## thermal ALD of Mo on Mo(110) from Mo((CH3)3CN)2(N(CH3)2)2, then HCOOH, doses: 10 Pa for 2 s then 100 Pa for 10 s, with 5 s purges
a mean-field microkinetic model on RPBE//rev-vdW-DF2 (worse than guessing on published processes) results
remark: this model missed its lab check; the model has no sink for the precursor's carbon, so any that stays limits growth; saturation is unsure, as dense layers rebuild the surface; no growth of Mo, with solid Mo4O11 favoured; that may be false, as this functional puts deposition too far uphill
net growth per cycle (GPC) of Mo at 100 °C: 0.00 atoms/nm²
net growth per cycle (GPC) of Mo at 300 °C: 0.00 atoms/nm²
net growth per cycle (GPC) of Mo at 400 °C: 0.00 atoms/nm²

## thermal ALD process for Mo$_{3}$Si with MoI$_{4}$ as the first precursor and Si$_{2}$H$_{6}$ as the second reactant on Si-terminated Mo$_{3}$Si(110), doses: 10 Pa for 2 s then 100 Pa for 10 s, with 5 s purges
a mean-field microkinetic model on RPBE//rev-vdW-DF2 (worse than guessing on published processes) results
remark: this model missed its lab check; growth from the precursor alone may be false; some by-products' volatility is assumed; unlimited, CVD-like growth from an endless supply of gas, off the film's composition
net growth per cycle (GPC) of Mo at 300 °C: 1500 atoms/nm²
net growth per cycle (GPC) of Si at 300 °C: 3000 atoms/nm²
net growth per cycle (GPC) of Mo at 400 °C: 18000 atoms/nm²
net growth per cycle (GPC) of Si at 400 °C: 37000 atoms/nm²